First-principles data

* CuZnO2 (space group R3m, rhombohedral): r2SCAN (remark: doubtful: it includes the strain energy of another functional's geometry) energy of formation -1.1 eV/atom